Task: estimate the PET-OMat-S (machine-learned potential) result for cubic RuCr3 in Pm-3n (in the Cr3Co lattice).
Answer: polycrystalline longitudinal elastic wave velocity v_l 7.412 km s⁻¹, polycrystalline transverse sound velocity 3.430 km s⁻¹ and Debye temperature derived from elastic moduli 513.5 K